crystal; space group; system; observed; theory; θD from the mean sound velocity [K]
orthorhombic YSc₂In₂N₅; Imm2; -; -; LDA; 613.4
Ni; Fm-3m; -; Debye temperature 440 K (calorimetric); PBEsol; 522.4
rhombohedral In₂GaAlO₆; R3; -; -; PBEsol; 547.8
Al2AsP; P3m1; -; -; r2SCAN; 464.3
tetragonal Ga₂NP; P-4m2; -; -; r2SCAN; 511.3
hexagonal Sc₃AlN₄; P-6m2; -; -; PBE; 650.8
LiNbO3; Cmcm; -; LiNbO3 (R3c): Debye temperature 503 K (diffraction, niobium-rich crystal, X-ray Debye-Waller factor); PET-OMAD-S (machine-learned potential); 374.6
SnSiO4; Cmmm; -; -; r2SCAN; 755.7
monoclinic ThZr₂O₆; C2/m; -; -; PBEsol; 402.6
MgB2; P6/mmm; on the lattice of HoB2; unstrained MgB2 (AlB2 type, P6/mmm): Debye temperature 750 K (calorimetric, specific heat); PBE; 787.7
orthorhombic CdZn₃O₄; Amm2; -; -; PBEsol; 305.0
monoclinic ScInN₂; C2/m; -; -; PBEsol; 606.8
orthorhombic LuYAl₂O₆; Imm2; -; -; r2SCAN; 615.3
cubic ZrC; -; -; Debye temperature 587 K (diffraction); PBE; 697.0
ZrWC; P3m1; -; -; r2SCAN; 420.6
cubic Ru; Fm-3m; -; Ru (A3, P63/mmc): Debye temperature 580 K; EAM (force field); 573.6
orthorhombic SnGe; Pmma; -; -; r2SCAN; 265.1
orthorhombic CdCoF₄; Cmmm; -; -; PBEsol; 324.1
monoclinic In₄PAs₃; Pm; -; -; PET-OMAD-S (machine-learned potential); 240.0
tetragonal BAlN₂; P-4m2; -; -; PBEsol; 1193
α-Ti; P63/mmc; -; Debye temperature 420 K (hcp, determined near 4 K); PBEsol; 402.9
tetragonal PdMg; P4/mmm; -; -; WC; 305.7
trigonal In₂AlP₂As; P3m1; -; -; r2SCAN; 330.6
orthorhombic In₄P₂AsSb; Pmm2; -; -; SevenNet-l3i5 (machine-learned potential); 231.5
monoclinic TaNb₂N₃; Cm; -; -; PBE; 711.7
L12 Ni₃Au; -; -; -; r2SCAN; 344.7
hexagonal TaN; P6₃/mmc; -; -; PET-OMat-S (machine-learned potential); 525.7
monoclinic MgScSe₂I; P2/m; on the lattice of MgAlSe2I; -; PBEsol; 204.7
orthorhombic Mg₂SeTe; Pmn2₁; -; -; PBEsol+D3; 200.3
marcasite FeTe₂; Pnnm; -; -; r2SCAN; 372.1
rock-salt InP; Fm-3m; -; InP (zincblende, F-43m): Debye temperature 321 K (0 K); PBEsol; 318.4
monoclinic Sn₃Ge₄Si₃; Cm; -; -; GFN1-xTB (tight binding); 255.4